Task: estimate the HSE06 at r2SCAN's lattice result for the W_Hf–C_O center in HfZrO4 (#7) (C1-symmetry defect of charge 0 at a 3-fold coordinated oxygen site, polar orthorhombic structure with alternating (001) layers of hafnium and zirconium).
Answer: d(C–W) at the defect 1.768 Å